DFT results

| Crystal | Method | d(Zn-I) to the leaving ligand in the reactant [angstrom] | Total bond order to the leaving ligand (Wiberg-Mayer analysis) | Inverse compliance constant of the breaking bond [N/m] | Bader charge of the leaving ligand in the reactant [e] | D_e to unrelaxed fragments [kJ/mol] |
|---|---|---|---|---|---|---|
| gas-phase reaction ZnMeI → ZnMe + I | PBE0-D3(BJ) | 2.415 | 0.51 | 171 | -0.47 | 370 |